Simulation summary

Q: What does SCAN+rVV10 give for neutral Al<sub>i</sub> in tetragonal BaAuAl<sub>6</sub> [P4/mmm, no. 123] (32-atom cell)?
A: The electronic DOS in a window of about ±0.4 eV centered on the Fermi energy is 0.261 states/eV per atom.

Task: estimate the HSE06 result for rhombohedral Ag<sub>4</sub>Sn<sub>2</sub>Se<sub>5</sub> [R-3m, no. 166].
Answer: electronic DOS in a window of about ±0.4 eV centered on the Fermi energy 0.399 states/eV per atom

Q: What does HSEsol give for Sr<sub>La</sub> in cubic LaAg<sub>4</sub>Zn [F-43m, no. 216] (1 in 4)?
A: The electronic DOS in a window of about ±0.4 eV centered on the Fermi energy is 0.402 states/eV per atom.

Task: estimate the r2SCAN result for Ag3Au3In2 [C2] (remark: doubtful).
Answer: electronic DOS in a window of about ±0.4 eV centered on the Fermi energy 0.307 states/eV per atom

Q: What does r2SCAN give for orthorhombic ordered La<sub>4</sub>SbSe<sub>2.5</sub>S<sub>0.5</sub> [Fmmm, no. 69] (close pair)?
A: The electronic DOS in a window of about ±0.4 eV centered on the Fermi energy is 0.562 states/eV per atom and the pair interaction energy (negative = attractive) is -0.018 eV.

Task: estimate the PBEsol result for Ag<sub>Ir</sub> (11-fold site) in rhombohedral Mg<sub>2</sub>Ta<sub>2</sub>Ir<sub>3</sub> [R-3m, no. 166] (1 in 12).
Answer: electronic DOS in a window of about ±0.4 eV centered on the Fermi energy 0.426 states/eV per atom

Q: What does r2SCAN give for Ti<sub>V</sub> in L12 VPd<sub>3</sub> (1 in 8)?
A: The electronic DOS in a window of about ±0.4 eV centered on the Fermi energy is 0.824 states/eV per atom, the near-E<sub>F</sub> spin polarization is 56.00 %, the net μ<sub>spin</sub> per cell is 9.591 μB and the largest local magnetic moment (spin contribution) is 1.868 μB.

Task: estimate the r2SCAN result for neutral Ru on the Pt site (RuPt) in La8RuIrPt2 [P2/m] (24-atom cell).
Answer: electronic DOS in a window of about ±0.4 eV centered on the Fermi energy 0.892 states/eV per atom

Task: estimate the r2SCAN result for neutral C<sub>As</sub> in hexagonal Ti<sub>4</sub>C<sub>2</sub>AsP [P-6m2, no. 187] (32-atom cell).
Answer: electronic DOS in a window of about ±0.4 eV centered on the Fermi energy 0.511 states/eV per atom

Q: What does r2SCAN+SOC give for neutral V<sub>Mg</sub> (site 3 of 3) in tetragonal Mg<sub>3</sub>ZrIr<sub>4</sub> [P4/mmm, no. 123] (32-atom cell)?
A: The electronic DOS in a window of about ±0.4 eV centered on the Fermi energy is 0.506 states/eV per atom.

Q: What does WC give for Au substituting for Pd (12-fold site) in HfPd5Al [P4/mmm] (1 in 20)?
A: The electronic DOS in a window of about ±0.4 eV centered on the Fermi energy is 0.164 states/eV per atom.

Task: estimate the vdW-DF2 result for monoclinic Sr<sub>4</sub>Ir<sub>2</sub>CoPt [Pm, no. 6].
Answer: electronic DOS in a window of about ±0.4 eV centered on the Fermi energy 0.806 states/eV per atom, near-E<sub>F</sub> spin polarization -26.74 % and largest local magnetic moment (spin contribution) 1.220 μB